With DD-PBE0 on HSE06 geometries, we obtain for S on C's site next to a vacancy of Si in 4H-SiC in P63mc (4H polytype, charge +1, spin 3/2, on the hexagonal site of Si and the quasi-cubic site of C, about Cs symmetry, nucleus: Si with 4 C at 1.85 to 1.90 Å, 1.85 Å from the atom with the most spin, mean of 2 alike) (remark: a state with opposed spins is lower; the ground state is unsure) a site spin magnetisation (Voronoi-cell integration) of 0.013 electrons.

Calculations on gaseous SbF (name: antimony monofluoride) with binary-encounter-Bethe (BEB) theory on Hartree-Fock orbitals with an ωB97M-V threshold (remark: this method missed its lab check) yield a maximum total electron ionization cross section σ_max of 5.37 Å².